Simulation summary

Compound  Space group  System  Method  Remark  Result
RuCuAl2  No. 123  (110) facet, thickness t = 8.6 Å  r²SCAN  doubtful  electronic DOS in a window of about ±0.2 eV centered on the Fermi energy 0.357 states/eV per atom
FeCu  No. 123  (110) facet, thickness t = 7.0 Å  PBEsol  -  mean nearest-neighbour (NN) spacing 2.420 Å; film thickness t from the outermost nuclear positions 5.193 Å; shortest interatomic distance d_min 2.388 Å
w-BN  -  V_B (q = 0) center, in-plane strain: +2.4% biaxial, plane: (0001), cell size: 48 atoms, μ_B at the B-rich limit  PBE  -  E_form 7.51 eV
Al2PAs  R3m  (11-20) surface, 7.9 Å film  HSE06+D3(BJ)  -  EA 4.04 eV